crystal, system, functional, remark, result
monoclinic (P21/c) HfO2 with Sr on 3.12% of the cation sites and compensating vacancies on 1.56% of the O sites, "clamped to the polar phase's (111) plane at -2% biaxial strain, in its own lowest orientation, one quasi-random Hf31SrO63 cell", r2SCAN+rVV10, the monoclinic phase is strongly distorted, effective coordination number of Sr 5.9; mean bond length of Sr 2.399 Å; effective coordination number of Hf 6.3; mean bond length of Hf 2.107 Å; effective coordination number of O 3.2; mean bond length of O 2.113 Å
"P21/c Hf₀.₅Zr₀.₅O₂ with 3.12% of the cations replaced by Sr, charge-balanced by O vacancies at 1.56% site concentration", "in-plane cell vectors of the polar phase's (111) plane scaled by +3% biaxial strain, own orientation of lowest energy, one special quasi-random Zr₁₆Hf₁₅SrO₆₃ cell", r2SCAN+rVV10, -, effective coordination number of Sr 5.8; mean bond length of Sr 2.419 Å; effective coordination number of Hf 6.6; mean bond length of Hf 2.127 Å; effective coordination number of Zr 6.6; mean bond length of Zr 2.141 Å
polar orthorhombic (Pca21) ZrO2 with Sr on 3.12% of the cation sites and compensating vacancies on 1.56% of the O sites, "(111) film at -2% biaxial strain, one quasi-random Zr31SrO63 cell", r2SCAN+rVV10, -, effective coordination number of Sr 6.3; mean bond length of Sr 2.429 Å; effective coordination number of Zr 6.7; mean bond length of Zr 2.130 Å; effective coordination number of O 3.4; mean bond length of O 2.131 Å
"polar orthorhombic (Pca21) ZrO2 with Sr on 6.25% of the cation sites and compensating vacancies on 3.12% of the O sites, with the dopants filling adjacent cation planes in turn, normal to the polar phase's c axis", "stress-free, Zr30Sr2O62 cell", r2SCAN+rVV10, -, effective coordination number of Sr 6.5; mean bond length of Sr 2.459 Å; effective coordination number of Zr 6.5; mean bond length of Zr 2.139 Å; effective coordination number of O 3.3; mean bond length of O 2.143 Å